Computed values

Task: estimate the r2SCAN+U result for LiCoAsO4 in Pnma.
Answer: largest atomic moment 2.61 μB, magnetisation 0.00 T and lead of parallel spins over the best other order -13 meV per magnetic atom

Task: estimate the r²SCAN result for an AlMn₃V₂(101̄2) slab in P3̄m1.
Answer: work function 4.55 eV